PBE+D3(BJ) predicts that NbV3S4Se4 [No. 156] has a mass per unit volume of 5.180 g/cc, a mean nearest-neighbour distance of 2.432 Å, an a-axis lattice constant of 3.260 Å, a lattice constant c of 24.02 Å and a ⟨dNN⟩ (V site, 6-fold coordination) of 2.441 Å.

In the lab, SiZrO4 (zircon, I41/amd) shows a density of 4.669 g/cm³ (X-ray density). PBE predicts that SiZrO4 [No. 4] has a mass per unit volume of 4.943 g/cc, a mean nearest-neighbour distance of 1.796 Å, an a-axis lattice constant of 5.045 Å, a unit-cell parameter b of 4.840 Å, a lattice constant c of 5.085 Å and a lattice angle β of the conventional cell of 97.34 °.

PBE gives Li2PTaO6 [R3] a mass per unit volume of 5.354 g/cc, a mean nearest-neighbour distance of 1.823 Å, an a-axis lattice constant of 4.967 Å, a lattice constant c of 14.01 Å and a ⟨dNN⟩ (P site, 6-fold coordination) of 1.744 Å.

PBE predicts that HfSiC2 [No. 160] has a mass per unit volume of 7.201 g/cc, a mean nearest-neighbour distance of 1.976 Å, an a-axis lattice constant of 3.311 Å, a lattice constant c of 16.80 Å and a ⟨dNN⟩ (Hf site, 4-fold coordination) of 2.139 Å.